Within CCSD(T)//ωB97X-D3(BJ), the gas-phase EI fragmentation pathway PdOF + e⁻ → PdO + F⁺ + 2e⁻ (remark: not checked against measurements) is found to have a 0 K thermochemical threshold energy of 21.24 eV.